DFT results

Compound  Case  Functional  Remark  log10 of the backward rate constant in site⁻¹ s⁻¹ at 300 °C and unit coverages
dissociation of adsorbed Si₂H₆ to adsorbed SiH₃SiH₂ and H on Ru(0001) with 1.9 preadsorbed acetylacetonate ligands per nm²  1.59 nm² cell, acac: acetylacetonate  harmonic transition-state theory on optB88-vdW//rev-vdW-DF2  the same calculation in rev-vdW-DF2 missed its lab check on clean surfaces' barriers; an adsorbate has partly split; an adsorbed state may be short-lived  12.1
SiH₃Br* → SiH₃* + Br* on Si-terminated C54-TiSi₂(111) (17.6 preadsorbed Si/nm²)  1.36 nm² cell  harmonic transition-state theory on RPBE//rev-vdW-DF2  the surface itself rearranges; the layer rearranges into a lower form than its reference; the layer has a lower arrangement that the search missed; counts from the reactant's rearranged layer; the search may have missed a lower arrangement of the layer  -5.9
reaction Si₃H₈* + I* → SiH₃SiH₂SiH₂* + HI* on Si-terminated TaSi₂(10-12)  -  harmonic transition-state theory on RPBE//rev-vdW-DF2  only an estimate, as no saddle converged  7.4
CH₃N(C)CHCN(CH₂)CH₃* + O* → CH₃N(C)CHCN(CH)CH₃* + OH* step on the (0001) surface of Co  -  harmonic transition-state theory on r2SCAN+rVV10//rev-vdW-DF2  the same calculation in rev-vdW-DF2 missed its lab check on barriers  5.0
AlH(CH₃)₂* → AlH(CH₃)* + CH₃* on the Al/Sc-terminated Al₃Sc(111) surface with 16.4 preadsorbed Al atoms/nm²  1.16 nm² cell  harmonic transition-state theory on RPBE//rev-vdW-DF2  the surface itself rearranges; an adsorbed state may be short-lived; counts from the reactant's rearranged layer  6.8
loss of one N atom from adsorbed N₂O to the Mo(110) surface, leaving NO* and N*  -  harmonic transition-state theory on rev-vdW-DF2  this method missed its lab check on barriers; it probably has a faster way to split; only an estimate, as no saddle converged; a reactant or product has no intact minimum  -9.2
H loss from adsorbed CH₂NH₂ to give CHNH₂* and H* on β-Mo₂N(001) with Mo/N termination  -  harmonic transition-state theory on RPBE//rev-vdW-DF2  -  7.0
conversion of adsorbed RhCl(PF₃)₂ and adsorbed Al(CH₃)₂ into adsorbed Al(CH₃)₂Cl and adsorbed Rh(PF₃)₂ on Al/Rh-terminated RhAl(110)  -  harmonic transition-state theory on RPBE//rev-vdW-DF2  only an estimate, as no saddle converged  5.4
decomposition of surface-bound SiHOH to surface-bound OH and SiH on silicon-terminated tetragonal MoSi₂(112)  -  harmonic transition-state theory on r2SCAN+rVV10//rev-vdW-DF2  the same calculation in rev-vdW-DF2 missed its lab check on barriers; the surface itself rearranges  4.9
I abstraction from SiIN(C(CH₃)(NCH(CH₃)₂))(CH(CH₃)₂)* by the Ni-terminated δ-Ni₂Si(100) surface (axes b < a < c) to form SiN(C(CH₃)(NCH(CH₃)₂))(CH(CH₃)₂)* + I*  -  harmonic transition-state theory on r2SCAN+rVV10//rev-vdW-DF2  the same calculation in rev-vdW-DF2 missed its lab check on barriers; the surface itself rearranges; the barrier may be too low, as DFT didn't follow the whole path  5.8
surface reaction NH_ad → H_ad + N_ad on Rh(111) in the presence of 4.0 preadsorbed C per nm²  1.01 nm² cell  harmonic transition-state theory on rev-vdW-DF2  this method missed its lab check on clean surfaces' barriers  5.9
adsorbed TaCl₅ + adsorbed Al → adsorbed TaCl₄ + adsorbed AlCl on Al-terminated Al₃Ta(110)  -  harmonic transition-state theory on optB88-vdW//rev-vdW-DF2  the same calculation in rev-vdW-DF2 missed its lab check on barriers; the program warned about an electronic state; a lower path, on which other bonds change too, may exist  -0.2